Computed values

At the r2SCAN+rVV10 level, the reaction SiH3(NSi2H6) → SiH3* + NSi2H6* (dissociative adsorption) on clean monoclinic HfO₂(1̄11) (1.31 nm² cell) (remark: charges from the smooth valence density) shows a Bader charge of the reacting Hf atom at the transition state of 2.65 e, a Bader charge of the reacting O atom at the transition state of -1.43 e, a Bader charge of the reacting Si atom at the transition state of 2.81 e and a Bader charge of the reacting N atom at the transition state of -2.23 e.
According to r2SCAN+rVV10, the ligand transfer F* + SnCl4 → Cl* + SnFCl3, which hands Cl to a top Hf atom (originally bonded to 6 F) on HfF4(100) (1.52 nm² cell) has a Bader charge of the reacting Hf atom at the transition state of 2.87 e, a Bader charge of the reacting F atom at the transition state of -0.75 e, a Bader charge of the reacting Sn atom at the transition state of 2.20 e and a Bader charge of the reacting Cl atom at the transition state of -0.62 e.